| compound | space group | case | theory | result |
|---|---|---|---|---|
| Bi2AgAu3 | I4/mmm, no. 139 | - | HSE12s | theoretical E_g 0.00 eV |
| CoNiSi2 | P21, no. 4 | lattice parameters set to IrCoSi2 values | DFT-r2SCAN | density of electronic states g(E) within roughly 0.2 eV on either side of the Fermi level 0.447 states/eV per atom |
| SrAgPtSi2 | I-4m2 | - | DFT-r2SCAN | volume per atom 19.1 Å3/atom |
| GaMgNiRu | F-43m, no. 216 | - | DFT-HSE06 | elastic tensor component C44 105.2 GPa; Poisson's ratio (Voigt–Reuss–Hill average) 0.263; v_L (polycrystal) 5.923 km s⁻¹; aggregate shear-wave velocity V_S 3.361 km s⁻¹; Debye temperature from elastic wave velocities 470.6 K |